First-principles data

Formula & Symmetry & Theory & Bulk modulus [GPa] & experimental value \\
\hline
Ba4La2AlInO2 & I4/mmm & MACE-MPA-0 (machine-learned potential) & 38 & - \\
KScS$_2$ & P-3m1 & PBEsol & 52 & - \\
LaLiOSe & P4/nmm & PBEsol & 63 & - \\
Sr$_2$PbSiCl$_2$ & C2/c & PET-MAD-S 1.6 (machine-learned potential) & 28 & - \\
V4MoAl & P4/mmm & PET-MAD-S 1.6 (machine-learned potential) & 154 & - \\
Ti$_2$RhPtGe$_2$ & P-6m2 & HSE06 & 189 & - \\
InGa$_3$P$_2$Sb$_2$ & P3m1 & PET-OMat-S (machine-learned potential) & 52 & - \\
TaNbMo$_2$P$_4$ & Pmm2 & PBEsol & 220 & - \\
KSrMg$_4$ & F-43m & MACE-MPA-0 (machine-learned potential) & 21 & - \\
MgCu2SnTe4 & I-4 & PBEsol & 49 & - \\
Ga2AlN2As & P3m1 & HSE06 & 126 & - \\
GaN & Cmc2$_1$ & PET-OMAD-S (machine-learned potential) & 182 & GaN (P63mc): bulk modulus = 200 GPa (recommended rounded value) \\
K2CaMgAs2 & P-4m2 & N12 & 25 & - \\
Pt$_3$HgO$_6$ & Cmmm & PBEsol & 216 & - \\
Pd$_2$Si & Immm & PBEsol & 188 & - \\
V$_5$Pd & P4/mmm & r²SCAN & 198 & - \\
CdHg$_3$ZnS$_5$ & R3m & Stillinger-Weber (force field) & 75 & - \\
Nb$_2$RuCo & P4/mmm & PBEsol & 238 & - \\
Pt$_2$Si$_2$S$_5$O & Cm & rVV10 & 32 & - \\
SnPbSi4C2Ge4 & Cm & SevenNet-0 (machine-learned potential) & 67 & - \\
Ga$_6$N$_3$PAs$_2$ & P31m & PBEsol & 102 & - \\
Au$_2$Pd$_2$SnSb & I4mm & PBEsol & 126 & - \\
NbMoN & P31m & MACE-MPA-0 (machine-learned potential) & 257 & - \\
Li$_2$SnGeBr$_6$ & R3 & PBEsol & 17 & - \\